Crystal, Case, Method, Remark, Result
Sn at the [-111] Σ13 (431) symmetric tilt grain boundary in bcc Mo, Γ = 1/1.01 atoms/nm², r2SCAN, not checked against measurements, free-surface segregation energy from a substitutional site in bulk Mo (negative if bound) (solute left where the cleavage finds it) -2.37 eV
sulfur at the coincidence-lattice interface of molybdenum (110) with the nitrogen-terminated (111) face of TiN, "0.98 nm² of interface per solute atom, surface cell ratio 14:13, relative rotation 0.8°, residual TiN strain 0.2% / -2.7%", r2SCAN, "not checked against measurements; an idealized interface, with no sites tried inside the TiN; the fracture surfaces are metastable", free-surface segregation energy from a substitutional site in bulk Mo (negative if bound) (solute on the TiN fracture surface) -1.39 eV
W at the coincidence interface of Mo(110) with Ta-terminated WC-type TaN(0001), "one solute atom per 1.05 nm², matched at 15:14 surface cells, rotated by 0.4°, TaN strained by 1.4% and -0.7%", r2SCAN, "not checked against measurements; an idealized interface, with no sites tried inside the TaN; the host has moments that may be an artifact", free-surface segregation energy from a substitutional site in bulk Mo (negative if bound) (solute on the TaN fracture surface) 1.63 eV
F at the Mo(110)/Ru(0001) coincidence interface, "one solute atom per 1.05 nm², with Ru strained 3% and 0.9% to fit a 15:16 surface-cell match at 24.7° rotation", r2SCAN, "not checked against measurements; an idealized interface, with no sites tried inside the Ru", free-surface segregation energy from a substitutional site in bulk Mo (negative if bound) (solute on the Mo fracture surface) -5.28 eV